Simulation summary

## Zn₂AsBr in I4̄2d
DFT-PBEsol results
hole mass (harmonic mean over directions): 0.675 m_e
shear modulus (Hill average): 16.61 GPa
Young's modulus (Hill average): 44.12 GPa
elastic constant C11: 53.39 GPa
elastic constant C12: 37.15 GPa
elastic constant C13: 34.93 GPa